InAgSn8 in C222, no. 21, on the lattice of AgAuSn8 | r2SCAN (remark: without LO-TO splitting) | highest zone-center phonon frequency 152 cm-1
Hf2Ta2CN3 in P3m1, no. 156 | PBEsol | phonon-limited resistivity at 300 K 41.7 μΩ cm
La2Pb2SO3Cl2 in Pm, no. 6 | r²SCAN+rVV10 | formation energy -2.34 eV/atom
Sn2Ge5Si in P3m1, no. 156, +1.5% uniaxial strain along [0001] | PBEsol | energy relative to the unstrained cell 2.203 meV/atom | uniaxial stress, positive in tension 1.849 GPa